Computed values

amorphous Si3N4 with 4.3 NH2/nm² and 4.3 NH/nm², band of the antisymmetric N-H stretch of hydrogen-bonded NH2 bonded to Si (one mode per cell) at the reacting site before the step N-H* + SiMe3(NMe2) → N-SiMe3* + HNMe2, slab model with a cell area of 1.2 nm² by r2SCAN+rVV10 (remark: one small patch, and a learned potential made the glass) => average length of the stretching bonds 1.007 Å, bond-parallel Cartesian force constant k_∥ between the two bonded atoms 43.2 eV/Å², H···N H-bond distance 2.13 Å
OH-covered monoclinic HfO2(-111) (2.3 terminal OH nm⁻², 2.3 bridging OH nm⁻²), band of the antisymmetric Mo-F stretch of F bonded to Mo (one mode per cell) at the reacting site before the step O-MoF5* + H2O → O-MoF4(OH)* + HF (earlier: MoF6 binds at O-H and loses F as HF), slab model with a cell area of 1.3 nm² by DFT (PBEsol) (remark: other bonds also changed, which the equation doesn't show) => average length of the stretching bonds 1.845 Å